Calculated properties

| crystal | case | theory | remark | reaction threshold energy from thermochemistry at 0 K [eV] |
|---|---|---|---|---|
| the gas-phase ion-pair formation e⁻ + Ru(C6H6)(C4H6) → Ru(C4H6)⁻ + C6H6⁺ + e⁻ | ligand: butadiene | r²SCAN-D4//ωB97X-D3(BJ) | not checked against measurements | 11.64 |